an In dangling bond (backed by two As and one O) near the interface of HfO2 on In-terminated InAs(001), 0.3 Å into the InAs from interface 1, the upper cation-terminated (001) face of InAs against HfO2, total charge 0, reaction: In• + H2O → In-OH + H; RPBE (remark: one path at one site in one model; the released atom ends up bonded, not free; an end point may not be fully relaxed; not checked against measurements); energy of the initial state relative to the neutral dangling bond alone and H2O in the gas 0.39 eV
Si dangling bond (three Si back bonds) near the interface of HfO2/SiO2/Si(001), 0.6 Å into the Si from interface 4, the lower (001) face of Si against SiO2, total charge 0, reaction: Si• + H2O → Si-OH + H; r2SCAN+rVV10 (remark: one path at one site in one model; the released atom ends up bonded, not free; not checked against measurements); energy of the initial state relative to the neutral dangling bond alone and H2O in the gas -0.30 eV; energy of the transition state relative to the neutral dangling bond alone and H2O in the gas 0.84 eV; energy of the final state relative to the neutral dangling bond alone and H2O in the gas -0.04 eV